r2SCAN run on (N_O + H) near the a-SiO₂/a-InGaZnO₄ interface (model 2), 3.5 Å deep in a-InGaZnO₄, measured from interface 2 (remark: one site in one model; shallow levels aren't counted; the passivant doesn't stay bonded at the defect; a charge that is stable in HSE06 wasn't tried in r2SCAN) finished: stable charge with the Fermi level at the VBM of amorphous InGaZnO4 = 1 e, stable charge with the Fermi level at the CBM of amorphous InGaZnO4 = 0.00 e